A freestanding 1.12 nm (100) film of tantalum monocarbide (TaC) in #225 (5 atomic layers, 300 K, current along [001]) was studied in PBEsol on rescaled r2SCAN geometries (remark: not checked against measurements), where its ballistic conductance per unit width G/W equals 13.9 G₀/nm, its G_ballistic/A equals 0.967 ×10¹⁵ S/m², its ballistic conductance per area normalized to the bulk value equals 1.02 and its (σ/τ)/(σ/τ)_bulk at equal constant τ equals 0.824.